Simulation summary

* Na2ZnO2 [P21/c, No. 14], neutral O_i center, 40-atom supercell, elemental reference states: DFT-r2SCAN E_f 0.5 eV
* Ti2Ta5Nb [I4/mmm], neutral Ta-on-Ti antisite, 32-atom cell, from the pure elements: DFT-PBEsol E_f -0.2 eV
* LaCu2O4 [I41/a, No. 88], neutral V_La center, 28-atom supercell, elemental reference states: DFT (LDA) (remark: doubtful: it includes the strain energy of another functional's geometry) E_f 10.9 eV
* RuCoNi2Al4 [P4/mmm, No. 123], neutral Ni_Co center, 32-atom supercell, elemental reference states: SevenNet-l3i5 (machine-learned potential) E_f 0.1 eV